DFT results

the Σ13 (320)[001] symmetric tilt grain boundary in bcc Mo
functional: DFT-r2SCAN
shortest Mo–Mo interatomic distance: 2.45 angstrom